Calculations on LaY (R3m) (-1.5% biaxial strain in the (0001) plane, other dimensions held) with DFT-PBEsol yield a D(E) averaged from about 0.2 eV below to about 0.2 eV above E_F of 1.416 states/eV per atom, a total energy per atom referenced to zero strain of 4.365 meV per atom and a half-trace of the in-plane stress tensor (compression negative) of -1.445 GPa.

With AM05, we obtain for Ni3Sn4 (C2/m) (+1% biaxial strain in the (001) plane, other dimensions held) a D(E) averaged from about 0.2 eV below to about 0.2 eV above E_F of 0.425 states/eV per atom.

Calculations on NbV (Pm-3m) (on the lattice of NbW) with rSCAN yield a D(E) averaged from about 0.2 eV below to about 0.2 eV above E_F of 1.275 states/eV per atom, a ⟨v_F⟩ of 4.310 10⁵ m/s and a spin polarisation in the vicinity of the Fermi level of -44.06 %.

Calculations on Nb2AlC (P63/mmc) (on the lattice of Zr2AlC) with DFT-r2SCAN yield a D(E) averaged from about 0.2 eV below to about 0.2 eV above E_F of 0.476 states/eV per atom.

Calculations on ReSSe (P63mc) with DFT-PBE yield a D(E) averaged from about 0.2 eV below to about 0.2 eV above E_F of 0.715 states/eV per atom.

Calculations on RbSr3AsSe2 (P4/mmm) (-3% biaxial strain in the (001) plane) with DFT-PBEsol yield a D(E) averaged from about 0.2 eV below to about 0.2 eV above E_F of 0.239 states/eV per atom, a total energy per atom referenced to zero strain of 18.14 meV per atom and a half-trace of the in-plane stress tensor (compression negative) of -2.735 GPa.

With DFT-PBEsol, we obtain for Sr2ZrRuO6 (I4/m) (+4.5% biaxial strain in the (001) plane, other dimensions held) a D(E) averaged from about 0.2 eV below to about 0.2 eV above E_F of 0.283 states/eV per atom, a spin polarisation in the vicinity of the Fermi level of -96.41 %, a largest local magnetic moment (spin contribution) of 1.071 μB, a total energy per atom referenced to zero strain of 56.22 meV per atom and a half-trace of the in-plane stress tensor (compression negative) of 14.30 GPa.

Calculations on ZrTiN2 (R-3m) with DFT-PBEsol yield a D(E) averaged from about 0.2 eV below to about 0.2 eV above E_F of 0.387 states/eV per atom and a ⟨v_F⟩ of 6.879 10⁵ m/s.

Calculations on MoPt2-type VPt2 (+2.4% biaxial strain in the (100) plane, other dimensions held) with DFT-PBE yield a D(E) averaged from about 0.2 eV below to about 0.2 eV above E_F of 0.745 states/eV per atom, a ⟨v_F⟩ of 4.425 10⁵ m/s, a total energy per atom referenced to zero strain of 28.78 meV per atom and a half-trace of the in-plane stress tensor (compression negative) of 12.21 GPa.

With MS2, we obtain for WHfS2Te2 (P-6m2) (+1% biaxial strain in the (0001) plane) a D(E) averaged from about 0.2 eV below to about 0.2 eV above E_F of 0.304 states/eV per atom.

Calculations on MoP (P-6m2) with PW91+SOC yield a D(E) averaged from about 0.2 eV below to about 0.2 eV above E_F of 0.392 states/eV per atom and a ⟨v_F⟩ of 6.158 10⁵ m/s.

With DFT-PBE, we obtain for YMo4N5 (P4/mmm) (+1.5% uniaxial strain along [001]) a D(E) averaged from about 0.2 eV below to about 0.2 eV above E_F of 0.736 states/eV per atom.

With DFT-PBE, we obtain for Rb2WCl6 (Fm-3m) a D(E) averaged from about 0.2 eV below to about 0.2 eV above E_F of 1.336 states/eV per atom, a Voigt–Reuss–Hill shear modulus of 5.33 GPa, an E_Hill of 13.74 GPa, a C11 of 16.21 GPa, a C12 of 8.16 GPa and a C44 of 6.43 GPa.

Calculations on CaRh2 (Fd-3m) (at 10 GPa) with LAK yield a D(E) averaged from about 0.2 eV below to about 0.2 eV above E_F of 0.928 states/eV per atom.

Calculations on MgPd5P (P4/mmm) with DFT-PBEsol (remark: doubtful) yield a D(E) averaged from about 0.2 eV below to about 0.2 eV above E_F of 0.315 states/eV per atom.

With DFT-PBEsol, we obtain for Zr7V (P-6m2) a D(E) averaged from about 0.2 eV below to about 0.2 eV above E_F of 0.987 states/eV per atom, a spin polarisation in the vicinity of the Fermi level of 10.13 % and a largest local magnetic moment (spin contribution) of 1.212 μB.